r²SCAN+rVV10 gives amorphous Nb44Ge39Ti17 oxide (remark: a learned potential made the glass) a density of 3.964 g/cm3, a Young's modulus (Y) of 65.4 GPa, an average cation coordination of 5.01, an average distance between bonded atoms of 1.879 Å and a formation energy of -2.48 eV atom⁻¹.
r²SCAN with HSE06's shift gives non-crystalline Ge–Si–Te (35 at.% Ge, 35 at.% Si and 30 at.% Te) (remark: a learned potential made the glass) a n (λ = 1550 nm) of 4.355.
r2SCAN predicts that amorphous Hf51Al49 oxynitride with 12% N (remark: a learned potential made the glass) has a dielectric constant κ (static) of 16.9.
r2SCAN predicts that non-crystalline Si-Al-O-N (cation ratio Si:Al = 53:47, N/(N+O) = 0.49) (remark: a learned potential made the glass) has a dielectric constant κ (static) of 8.17.
r²SCAN with HSE06's shift gives non-crystalline In0.41Sn0.36Al0.23Ox (remark: a learned potential made the glass) a n (λ = 633 nm) of 2.005.
r²SCAN+rVV10 predicts that non-crystalline AlNbOx (Al:Nb = 84:16) (remark: a learned potential made the glass) has a density of 3.664 g/cm3, a Young's modulus (Y) of 158 GPa, an average cation coordination of 4.90, an average distance between bonded atoms of 1.853 Å and a formation energy of -3.15 eV atom⁻¹.
r2SCAN predicts that non-crystalline Ti0.41Zr0.36Ta0.23Ox (remark: a learned potential made the glass) has a dielectric constant κ (static) of 24.3.
r2SCAN gives non-crystalline In–Ge–As–S (6 at.% In, 23 at.% Ge, 20 at.% As and 51 at.% S) (remark: a learned potential made the glass) a dielectric constant κ (static) of 11.0.
r²SCAN+rVV10 gives amorphous Al40Ga30Zn20Mg10 oxide (remark: a learned potential made the glass) a density of 4.106 g/cm3, a Young's modulus (Y) of 118 GPa, an average cation coordination of 4.35, an average distance between bonded atoms of 1.876 Å and a formation energy of -2.53 eV atom⁻¹.
r²SCAN with HSE06's shift gives amorphous B40H31N29 at 2.009 g/cm³ (remark: a learned potential made the glass; this method failed a lab check: refractive index) a n (λ = 633 nm) of 2.093.
r2SCAN gives non-crystalline Ti0.63La0.37Ox (remark: a learned potential made the glass) a dielectric constant κ (static) of 28.0.
r2SCAN gives non-crystalline Hf0.54Si0.35La0.11Ox (remark: a learned potential made the glass) a dielectric constant κ (static) of 13.1.
r²SCAN+rVV10 predicts that non-crystalline La-Al-O-N (cation ratio La:Al = 51:49, N/(N+O) = 0.12) (remark: a learned potential made the glass) has a density of 5.027 g/cm3, a Young's modulus (Y) of 92.8 GPa, an average cation coordination of 5.41, an average distance between bonded atoms of 2.238 Å and a formation energy of -3.23 eV atom⁻¹.
r²SCAN+rVV10 gives non-crystalline Si-Zr-O-N (cation ratio Si:Zr = 93:7, N/(N+O) = 0.19) (remark: a learned potential made the glass) a density of 2.571 g/cm3, a Young's modulus (Y) of 89.1 GPa, an average cation coordination of 4.06, an average distance between bonded atoms of 1.685 Å and a formation energy of -2.56 eV atom⁻¹.
r2SCAN gives amorphous In53Ge28Ga19 oxide (remark: a learned potential made the glass) a dielectric constant κ (static) of 12.8.
r2SCAN predicts that amorphous Zr54Ti35La11 oxide (remark: a learned potential made the glass) has a dielectric constant κ (static) of 24.1.